First-principles data

## hexagonal Cs1 Na1 Pb4 Pd3 (P6/mmm, #191)
r²SCAN results
density: 7.91 g/cm³
cohesive energy: 3.10 eV/atom
states at Fermi level: 0.82 per eV per atom